1. a-Ga$_{2}$O$_{3}$, O atom (bonded to 3 Ga; 3.42 Å from the defect) at an O vacancy holding two H (charge +2; as one H on metal and a hydroxyl; the missing O was bonded to 3 Ga; nearest metals Ga at 1.9 Å, Ga at 2.3 Å, Ga at 2.5 Å, Ga at 2.7 Å and Ga at 2.9 Å): LAK on r²SCAN geometries (remark: such values missed their lab check; a learned potential made the glass) ¹⁷O NMR quadrupolar coupling parameter C_Q 6.08 MHz
2. Al(NMe2)3 adsorbed on bare monoclinic ZrO2(-111), 0.75 intact molecules per nm²: RPBE-D3//r²SCAN+rVV10 (remark: not checked against measurements; counts from the monomer, though the vapour can be largely dimers) adsorbate binding energy E$_{b}$ (more negative = stronger binding) -3.47 eV
3. a-In$_{2}$O$_{3}$, In atom (bonded to 6 O; 3.64 Å from the defect) at an O vacancy holding one H (charge +1; as H on metal; the missing O was bonded to 3 In; nearest metals In at 2.1 Å, In at 2.2 Å, In at 2.3 Å, In at 3.1 Å and In at 3.2 Å): LAK on r²SCAN geometries (remark: such values missed their lab check, which had only other elements; a learned potential made the glass; the sign means little, as η is near 1) quadrupole coupling constant C_Q of ¹¹⁵In -279 MHz
4. 4H-SiC (space group P6$_{3}$mc), C self-interstitial next to S substituting for C ($\mathrm{C_{i}}$–$\mathrm{S_{C}}$), 4H polytype, charge +1, spin 1/2, on the hexagonal site of C, about C1 symmetry, nucleus: C with 1 C at 1.42 Å and 3 Si at 1.81 to 1.87 Å, 1.42 Å from the atom with the most spin: r²SCAN on HSE06 geometries (remark: in a test radical the isotropic part was over 25% off the all-electron value) ¹³C isotropic hyperfine parameter a$_{iso}$ -0.17 MHz, ¹³C anisotropic hyperfine parameter b (A∥ = a + 2b) 8.18 MHz
5. Si(100)-2×1 fully covered by Cl-Si-Si-Cl dimers, one impact of a neutral 50 eV Ar atom, incidence angle 75° to the normal, impact parameters 0.97 Å (Cl, 1.9 Å above the top) and 0.70 Å (Cl, 1.9 Å above the top), 0 K, depth zero at the highest host atom, positive inward, negative outward: r²SCAN molecular dynamics (remark: one trajectory, not a mean) PE gain (t = 537.4 fs) 1.14 eV
6. Ta on the Ru site at the coincidence interface between RuAl(110) and O-terminated α-quartz SiO$_{2}$(0001), one solute atom per 1.26 nm², with SiO$_{2}$ strained 1.1% and -1% to fit a 10:6 surface-cell match at 0° rotation: PBEsol (remark: the same calculation in r2SCAN missed its lab check; an idealized interface, with no sites tried inside the SiO2; the partner has distorted; the interface was relaxed in a higher electronic state; the conductor would break within itself first; the fracture surfaces are metastable; the bare oxygen-rich face may have a lower form) ΔW$_{sep}$ per solute atom (Rice-Wang), solute on the RuAl fracture surface, negative for embrittlement 0.30 eV
7. subsurface boron occupying an interstitial position in Cu(110), 1.8 B nm⁻², minimum-energy subsurface site no deeper than 2.15 Å: rev-vdW-DF2 (remark: this method missed its lab check on pure metals; a host atom moved far off its site) energy of absorption per B atom from BH$_{3}$ gas with release of 3/2 H$_{2}$ gas (negative if exothermic) 0.11 eV, energy relative to adsorbed B 0.02 eV
8. alpha-quartz GeO$_{2}$, Cd substituting for Ge ($\mathrm{Cd_{Ge}}$): DD-RSH-CAM (remark: a further charge may be stable) lowest value of q among the stable charge states -2 e
9. m-HfO$_{2}$, interstitial H atom next to the O vacancy ($\mathrm{H_{i}}$–$\mathrm{V_{O}}$), 3-fold Hf-coordinated O site, mean distance 2.08 Å, total magnetic moment 1 μB for q = +2 and 0 μB for q = +1, metastable configuration for q = +1: r²SCAN (remark: one charge is never the lowest (negative U); the pair isn't bound at some charges; this method missed its lab check) (2+/+) double donor level above the valence band 3.26 eV, (2+/+) double donor level below the conduction band 1.33 eV
10. AlN(10$\bar{1}$0) with one F on each top Al and one H on each top N, recoil ejection of H from the surface, 5.507 eV H recoil perpendicular to and away from the surface, site 0.64 Å below the outermost atom, 1 H–N surface bond, cell area 0.93 nm², 0 K, one run: r²SCAN molecular dynamics PE gain (t = 1.79 fs) 2.07 eV, PE gain (t = 4.32 fs) 4.09 eV, PE gain (t = 8.34 fs) 4.88 eV, PE gain (t = 14.13 fs) 5.16 eV, PE gain (t = 21.44 fs) 5.19 eV
11. N-decorated V_O near the interface between SiO$_{2}$ and GaN(1$\bar{1}$00), z = 0.7 Å into amorphous SiO$_{2}$, with z = 0 at interface 1: HSE06 (remark: one site in one model; this method missed its lab check) one third of the trace of the 14N hyperfine tensor A, atom with the most spin, charge state 0 34.5 MHz
12. hydroxylated (101) surface of α-cristobalite SiO$_{2}$, 4.9 OH nm⁻², all single silanols, reaction O-InMe2* → O-In(CH2)* + CH4 (hydrogen transfer between ligands; following O-H* + InMe3 → O-InMe2* + CH4; the grafted In is bonded to one O and one OH of the surface), surface cell area 1.63 nm²: rev-vdW-DF2//r²SCAN+rVV10 (remark: not checked against measurements; other bonds change too) energy change of reaction, final state = separated products 0.01 eV
13. Br/Rh(100) with 0.9 Br atoms nm⁻² adsorbed on the originally clean surface, surface unit cell of 1.15 nm²: RPBE//r²SCAN+rVV10 (remark: r2SCAN+rVV10 missed its lab check on level shifts) vacuum level relative to the Fermi level 4.79 eV, Δφ vs. the unmodified surface -0.13 eV
14. cubic Ir (space group Fm$\bar{3}$m), step edge parallel to [1$\bar{1}$2] between (110) terraces, no reconstruction, monolayer-high, from the (13 11 $\bar{1}$) vicinal surface with 13.3 Å wide terraces: PBEsol decrease in step formation energy per step period upon structural relaxation 121 meV, number of extra broken bonds per step period relative to the terraces (3.25 Å cutoff) 1, period along the step edge 4.70 Å, step height h 1.36 Å
15. crystalline Si$_{3}$Ge (P-4m2) with 3.8×10²⁰ cm⁻³ of Te impurities at 3.12% Ge-site occupancy, ordered alloy phase, periodic dopants in the neutral charge state, lattice vectors of the r2SCAN-relaxed undoped host: r²SCAN (remark: the same calculation in HSE06 missed its lab check) relative shift in the optical (conductivity) effective mass caused by the spin–orbit interaction (undoped host, rigid-band model, matched electron concentration) 0.0 %
16. amorphous Al$_{2}$O$_{3}$ surface at a coverage of 7.2 OH per nm², C atom (in C16H41N4Ta; bonded to N and 3 C) of reacted Ta(NtBu)(NEt2)3 (turned into C16H41N4Ta (with H2 from the slab, on O)), adsorption density 0.45 nm⁻²: r²SCAN ΔSCF on r²SCAN+rVV10 geometries (remark: its lab check passed, but had no case like this; one small patch, and a learned potential made the glass; the surface is metastable, as it has a lower form; other products may be lower) BE(C 1s) relative to E$_{vac}$ of the surface prior to adsorption (single-line experimental calibration) 290.77 eV
17. the first intermediate in the aqueous cleavage of the Ti-O bond of Ti(OH)3-OTi(OH)3 (a cluster model of TiO2) by HF2⁻ with NH4⁺, 3 further explicit waters, etchant at 1 mol/L, its parts already together, a path on which the metal first binds the new group; at this point: with the bond whole and a new group other than water on the metal: ωB97M-V/SMD//B3LYP-D4 Wiberg bond order between the central Ti and the leaving O 1.27
18. amorphous In-Ga oxide (In:Ga = 3:1), O atom (bonded to 4 In; 2.72 Å from the defect) at an O vacancy holding one H (charge -1; as H on metal; the missing O was bonded to 4 In; nearest metals In at 2.0 Å, In at 2.3 Å, In at 2.3 Å, In at 2.3 Å and In at 3.6 Å): HSE06 on r²SCAN geometries (remark: such values missed their lab check; a learned potential made the glass; it may ionize in a larger cell; metals trap two of the electrons, and in HSE06 such forms are almost never as stable as charge +1; the sign means little, as η is near 1) ¹⁷O NMR quadrupolar coupling parameter C_Q -2.33 MHz
19. held-flat layered hexagonal Al$_{0.75}$Sc$_{0.25}$N with O on the anion sublattice (6.25% of sites) and compensating vacancies on the cation sublattice (2.08% of sites), in-plane cell vectors of the wurtzite phase's (0001) plane scaled by +3% biaxial strain, one special quasi-random Al$_{35}$Sc$_{12}$N$_{45}$O$_{3}$ cell: HSE06 on r²SCAN+rVV10 geometries (remark: not checked against measurements) ΔE$_{v}$ (E$_{v}$ minus that of the wurtzite film, anion-referenced) 0.89 eV, lowest unoccupied level with respect to that of the wurtzite film, using the anions for alignment -0.24 eV
20. exchange reaction GaF$_{3}$(g) + SiCl$_{4}$(g) → GaClF$_{2}$(g) + SiCl$_{3}$F(g): ωB97X-D3(BJ) length of the newly formed Ga–Cl bond in the first product 2.09 Å, Mayer bond order between the newly bonded Ga and Cl atoms in the first product 1.22, Hirshfeld charge q(Ga) in the first product 0.72 e, Si-F bond length in the second product (bond formed by the reaction) 1.58 Å, Si–F Mayer bond order in the second product (new bond) 1.18, Hirshfeld charge at the Si center of the second product 0.42 e
21. polar orthorhombic (Pca21) ZrO2 with Sn on 6.25% of the cation sites, (001) film at -2% biaxial strain, one quasi-random Zr30Sn2O64 cell: r²SCAN (remark: not checked against measurements) orientationally averaged static dielectric constant, clamped cell 23.7, low-frequency dielectric constant along the growth direction at constant strain 26.7, direction-averaged optical permittivity 5.02, ε$_{11}$^S (static, a = long axis) 20.2, ε$_{22}$^S (static) 24.4, static dielectric tensor component ε$_{33}$ at fixed strain, with 3 along the polar axis c 26.7
22. F/Au(100) with 11.9 F atoms nm⁻² adsorbed on the originally clean surface, removal of one surface atom as AuF(g), surface unit cell of 1.34 nm²: RPBE//r²SCAN+rVV10 (remark: not checked against measurements; a rebuilt layer, which a real surface needn't reach; an upper bound) removal energy at the easiest site found, with any ligands taken from the surface 0.93 eV
23. splitting of the germanium–oxygen bond of Ge(OH)$_{3}$-OSiH$_{3}$, a cluster mimicking the oxide formed from SiGe, by a water molecule in aqueous solution, associative pathway in pure water, 2 extra explicit H2O: LC-ωPBE-D3(BJ)/SMD//B3LYP-D4 (remark: this method missed its lab check) Gibbs free energy of association of the separated reactants into the reactant complex at 25 °C 21.2 kJ/mol, Gibbs free energy of the first intermediate (adduct) relative to the separated reactants at 25 °C 34.5 kJ/mol, relative free energy at 25 °C of the adduct formed as the second intermediate, with the sum of the isolated reactants set to zero 64.1 kJ/mol, free energy at 25 °C of the third activated complex (2 hydrogen transfers) with the separated reactants taken as zero 64.5 kJ/mol, Int3 adduct free energy vs. free reactants (25 °C) 49.9 kJ/mol, G$_{rel}$ of the product complex (25 °C, reference: infinitely separated reactants) 27.9 kJ/mol
24. Ge(SiH$_{3}$)$_{2}$(OH)-SiH$_{3}$ + HF$_{2}$⁻ + NH$_{4}$⁺ reaction (aqueous, Ge-Si cleavage, SiGe cluster model), 3 more waters included explicitly, 1 mol dm⁻³ etchant with its components already associated, proceeds directly with no adduct: r²SCAN-D4/SMD//B3LYP-D4 (remark: this method missed its lab check) Gibbs free energy of association of the separated reactants into the reactant complex at 25 °C 16.9 kJ/mol, Gibbs free energy of the intermediate (bond cleaved, new group on the central atom) relative to the separated reactants at 25 °C 150.3 kJ/mol, G$_{rel}$ of the product complex (25 °C, reference: infinitely separated reactants) 1.1 kJ/mol
25. wurtzite GaN (space group P63mc), Sc on Ga's site next to interstitial Be, charge +2, Cs symmetry, local vibrational mode: the 6th highest of 7, in a phonon gap: r²SCAN (remark: its lab check passed, but had no case like this) harmonic wavenumber 485 cm^-1
26. gas-phase dissociation RhCp(NCMe)⁺ (rearranged) → Rh(NCMe)⁺ (rearranged) + Cp, NCMe: acetonitrile: ωB97M-V//ωB97X-D3(BJ) (remark: not checked against measurements) dissociation energy at 0 K 3.52 eV
27. reaction HI* + F* → HF* + I* on Ru(0001) precovered with 11.8 F per nm², 1.02 nm² surface supercell: optB88-vdW//rev-vdW-DF2 (remark: the same calculation in rev-vdW-DF2 missed its lab check on clean surfaces' barriers; an adsorbed state may be short-lived; the barrier may be far too high, as the top wasn't joined to the reactant; a lower path, on which other bonds change too, may exist; no saddle, as the path falls straight to the products) ΔE from the separately adsorbed products to the top of the proposed path 2.26 eV
28. atomic N overlayer on the Si-terminated (10$\bar{1}$2) facet of NbSi$_{2}$, 4.9 nitrogen atoms per square nanometer: r²SCAN+rVV10 on rescaled rev-vdW-DF2 geometries (remark: the same calculation in rev-vdW-DF2 missed its lab check on pure metals) mean adsorption energy per N atom, N taken from gaseous NH$_{3}$ minus 3/2 H$_{2}$, negative if exothermic -0.16 eV
29. amorphous In-Ga-Zn oxide (In:Ga:Zn = 3:2:1), Ga atom (bonded to 5 O; to 4 O without the defect; 3.94 Å from the defect) at an O vacancy (charge +2; the missing O was bonded to 3 In and 1 Ga; nearest metals In at 2.3 Å, In at 2.4 Å, Ga at 2.4 Å, In at 2.5 Å and Ga at 3.7 Å): HSE06 on r²SCAN geometries (remark: such values missed their lab check; a learned potential made the glass) ⁷¹Ga QCC (C_Q) -8.0 MHz
30. hexagonal Pd$_{2}$Si (space group P$\bar{6}$2m), Pt substituting for Pd ($\mathrm{Pt_{Pd}}$), most stable of the symmetry-inequivalent sites: RPBE on r²SCAN geometries (remark: not checked against measurements) solution energy of Pt relative to bulk Pt and bulk Pd -0.12 eV
31. the reaction CH3CH2OH* → CH3CHOH* + H* on Mo(110) precovered with 1.7 PhEt per nm², 1.75 nm² cell, PhEt: ethylbenzene: harmonic transition-state theory on r²SCAN+rVV10//rev-vdW-DF2 (remark: the same calculation in rev-vdW-DF2 missed its lab check on clean surfaces' barriers; the search may have missed a lower arrangement of the layer) log10 k$_{f}$(200 °C) in s⁻¹ 6.6, log10 k$_{f}$(300 °C) in s⁻¹ 7.5, log10 k$_{f}$(400 °C) in s⁻¹ 8.2, log10 of the reverse reaction rate per site in s⁻¹ at unit coverages and 300 °C 2.7
32. a-In-Ga-O (cation ratio In:Ga = 2:1), Ga atom (bonded to 5 O; 3.97 Å from the defect) at an O vacancy holding one H (charge +1; as H on metal; the missing O was bonded to 2 In and 2 Ga; nearest metals Ga at 1.8 Å, In at 2.2 Å, Ga at 2.3 Å, In at 2.4 Å and Ga at 3.4 Å): r²SCAN (remark: such values missed their lab check; a learned potential made the glass; the structure isn't a minimum in HSE06) ⁷¹Ga QCC (C_Q) 12.7 MHz, η$_{Q}$ 0.52